First-principles data

Formula & Symmetry & Theory & Cell volume per atom [A^3/atom] \\
\hline
RbCuF$_{4}$ & Cmcm & DFT (r2SCAN) & 16 \\